First-principles data

tetragonal hafnium zirconium tin oxide (Hf₂ZrSnO₈) [P-42m, tetragonal] by AM05 (remark: doubtful: it includes the strain energy of another functional's geometry) => formation energy -3.0 eV/atom
Fe₂AsCl, freestanding sheet, -1.6% uniaxial strain along a shortest lattice vector by DFT-PBE => net magnetic moment 1.2 μB/atom
cubic CoMoRuAu intermetallic [F-43m, cubic], at 2 GPa by DFT-PBE => volume 15 Å³/atom
orthorhombic SeSnO₄ [Cmmm, orthorhombic] by DFT-PBEsol => mean electron effective mass 0.43 m_e